DFT results

Calculations on the orthorhombic YGe₃(131) surface in Cmcm with DFT-LDA yield a surface energy of 1.09 J/m2.
With HSE06 hybrid DFT, we obtain for tetragonal ordered Hg₀.₂₅Zn₃.₇₅Ga₀.₅Al₀.₅S₄Cl₃ in P4̄ a theoretical Eg of 2.72 eV.
With r2SCAN meta-GGA, we obtain for the cubic Be₄CuIr₃(100) surface in Im3̄m a surface energy of 2.56 J/m2.
With r2SCAN meta-GGA, we obtain for RuV(BO3)2 in R-3 a ΔEf of -2.19 eV per atom.
With r²SCAN+rVV10, we obtain for TlHf4Te5 in P-6m2 a net spin moment of 0.00 μB/atom.
Calculations on trigonal Pb₃Ga₄O₁₄As₂ in P321 with HSE06 hybrid DFT yield a theoretical Eg (direct) of 4.24 eV, a theoretical band gap with SOC of 3.91 eV, a ρ of 6.57 g/cm^3 and an energy above the convex hull of competing phases of 39 meV atom⁻¹.
Calculations on rhombohedral ordered Ba₀.₃₇₅Ca₀.₆₂₅Te in R3̄m with r²SCAN+rVV10 yield a ΔEf of -1.96 eV per atom.
With r²SCAN+D4, we obtain for TiTe3 in P21/m a ΔEf of -0.58 eV per atom.
With r2SCAN meta-GGA, we obtain for the clathrate-I Pt₃Ba₄Si₂₀(221) surface a surface energy of 0.99 J/m2.
With HSE06 hybrid DFT, we obtain for monoclinic MgLaSrSbO₆ in P2₁ a theoretical Eg of 5.54 eV.
With HSEsol, we obtain for rhombohedral AuYO₂ in R3̄m an atomic volume of 16.0 Å³/atom.
Calculations on the Heusler InMnNi₂(331) surface with r2SCAN meta-GGA yield a vacuum work function of 4.28 eV.
Calculations on cubic AlNiNb in F4̄3m with r2SCAN meta-GGA yield a compression modulus of 162 GPa.
Calculations on orthorhombic SnThCsP₃ in Cmcm with DD-r²SCANH with spin-orbit coupling yield a theoretical Eg of 1.40 eV.
Calculations on H at an interstitial site (Hᵢ) in CsCl-type BeCo with r2SCAN meta-GGA yield an Eb of one added H atom of -0.20 eV, a partial atomic volume of a single added H atom of 2.3 Å³ and a difference in total cell magnetic moment (with minus without one interstitial H atom) of -1.4 Bohr magnetons.
Calculations on cubic V₄Ga₃FePb₄Sr₄O₂₄ in P4̄3m with HSE06 hybrid DFT yield an atomic volume of 11.5 Å³/atom.